Calculated properties

Formula	Symmetry	Case	Functional	Result
Sr2CaBN3	P4/mmm	-	MACE-MPA-0 (machine-learned potential)	elastic stiffness coefficient c44 17.60 GPa; ν (Hill average) 0.331
TaRhSn	F-43m	+4.5% biaxial strain in the (001) plane, other dimensions held	PET-MAD-S 1.6 (machine-learned potential)	strain energy per atom 84.96 meV atom⁻¹; avg. in-plane stress (+ = tension) 14.24 GPa
Mg5HgO6	P2/m, #10	-	DFT-HSE06	theoretical energy gap 2.96 eV
CsRbInBr5	Pmmm, #47	-	optB88-vdW	frequency of the highest optical mode at Γ in the computed cell 186.8 1/cm
ScCuSnS3	P21/m, #11	-	DFT-PBEsol	hole eff. mass (directional harmonic avg.) 0.520 m_0; Hill shear modulus 23.00 GPa; VRH-averaged elastic modulus E 59.83 GPa; ν (Hill average) 0.301; longitudinal sound speed in the polycrystalline material 4.121 km/s
pyrochlore-type Sc2Si2O7	-	-	DD-r²SCANH	theoretical smallest direct gap 6.829 eV
ordered CuAlSe0.5S0.5Te	C2, #5	-	DFT-r2SCAN	lowest optical-branch frequency at the BZ center (negative for an imaginary mode) 60.87 1/cm
Mg3GaN	Pm-3m, #221	-	HISS	volume per atom 15.5 Å3/atom
HfSnO4	Pmmm, #47	-	DFT-PBEsol	Hill shear modulus 97.16 GPa; VRH-averaged elastic modulus E 252.4 GPa; ν (Hill average) 0.299; longitudinal sound speed in the polycrystalline material 6.453 km/s; transverse acoustic velocity vT in polycrystalline form 3.457 km/s
Nb2GaC	R-3m, #166	-	RPA@r²SCAN	ΔHf -0.53 eV/atom
Ba3SrNb2O9	P-3m1, #164	-2.4% (0001) biaxial strain	DFT-PBEsol	lowest optical-branch frequency at the BZ center (negative for an imaginary mode) -92.84 1/cm; average high-frequency dielectric constant 4.577; long-wavelength index of refraction (isotropic average) 2.139; linear birefringence (e-ray index minus o-ray index) -0.108
CsCl-type RhIn	Pm-3m, #221	-	optB88-vdW	D(E) averaged from about 0.4 eV below to about 0.4 eV above EF 0.557 states/eV per atom
LiBeAs	P63mc, #186	-	RPA@r²SCAN	ΔHf -0.58 eV/atom
MgSnF6	Fm-3m, #225	under an applied pressure of 4 GPa	PET-OMat-S (machine-learned potential)	volume per atom 15.2 Å3/atom
ordered GaP0.25As0.75	Amm2, #38	-	DFT-PBEsol	lowest optical-branch frequency at the BZ center (negative for an imaginary mode) 59.29 1/cm; directionally averaged lattice thermal conductivity κL at room temperature 31.18 W m-1 K-1; mean κ_lat of the monoisotopic crystal at room temperature 31.71 W m-1 K-1
TiSe	P63/mmc, #194	uniaxially strained by -1% along [0001]	DFT-r2SCAN	D(E) averaged from about 0.2 eV below to about 0.2 eV above EF 0.668 states/eV per atom; ⟨vF⟩ 2.320 10⁵ m/s; strain energy per atom 1.104 meV atom⁻¹; uniaxial normal stress (compression negative) -1.811 GPa